ωB97M-V/SMD//B3LYP-D4 with 12 explicit outer waters run on [Pb(C₂HO₄)(H₂O)₂]⁺(aq), seesaw, singlet, ligand bound by 2 carboxyl O, protonated at carboxyl O; ligand, in any protonation state: oxalate finished: total outer-water charge (IAO) = 0.22 e
PBEsol run on Ti substituting for Cu at the Σ5 (210)[001] symmetric tilt grain boundary in fcc Cu, one Ti atom per 0.14 nm² of boundary, pulled along its normal at 0 K with the lateral lattice held, 30-site bicrystal 3.6 Å across at its narrowest with boundaries 12 Å apart, strain counted from the clean bicrystal's length, tension positive (remark: not fully relaxed) finished: normal stress at 21% elongation = 12.9 GPa
r²SCAN+rVV10 run on clean W(110) surface after uptake of 10.6 Br atoms/nm², removal of one surface atom as WBr4(g), 0.85 nm² supercell (remark: not checked against measurements; an upper bound) finished: ΔE_rem (minimum over sites found, any ligands supplied by the surface) = 4.52 eV
optB86b-vdW on r²SCAN geometries run on TaN (P-6m2), V on Ta's site (remark: not checked against measurements) finished: defect formation energy of dissolved V, chemical potentials fixed by bulk V and bulk Ta = 0.23 eV